Calculated properties

the PtCl2(CO)2/SiH4 thermal ALD process for PtSi on Si-terminated PtSi(011) (b < a < c) (doses: 10 Pa for 2 s then 100 Pa for 10 s, with 5 s purges) was studied in a mean-field microkinetic model on rev-vdW-DF2 (worse than guessing on published processes) (remark: this model missed its lab check; growth from the precursor alone may be false; the model has no sink for the precursor's carbon, so any that stays limits growth; some by-products' volatility is assumed; saturation is unsure, as dense layers rebuild the surface; no growth of PtSi, with solid C favoured; that may be false, as this functional puts deposition too far uphill), where its net Pt growth per cycle at 100 °C equals 0.00 atoms/nm² and its net Si growth per cycle at 100 °C equals 0.00 atoms/nm².